DFT results

- Mn3 N1 Sn1 in P-4m2, #115: DFT (r2SCAN) total magnetic moment per atom 0.00 μB per atom; vs experimental value: Mn3 N1 Sn1 (perovskite, Pm-3m): saturation moment per atom 0.396 μB (ferromagnetic, per Mn atom)
- Mn4 N1 in Pm-3m, #221, (111) plane strained biaxially by -2.4%: DFT (PBE) (remark: doubtful) total magnetic moment per atom 0.33 μB per atom; vs experimental value: unstrained Mn4 N1 (Pm-3m): saturation moment per atom 0.2 μB